Simulation summary

SiC [F4̄3m], Mg on Si's site at the Si core of the 30° Shockley partial, Burgers vector 1/6⟨112⟩, line along ⟨110⟩, glide plane (111), core structure: glide set, with its core atoms paired along the line, one defect per 12.3 Å of line / r2SCAN meta-GGA / distance from Mg to its nearest atom (in the bulk, charge -1): 2.06 Å / Löwdin charge of Mg (in the bulk, charge -1): 1.55 e / Hirshfeld moment of Mg (in the bulk, charge -1): 0.06 μB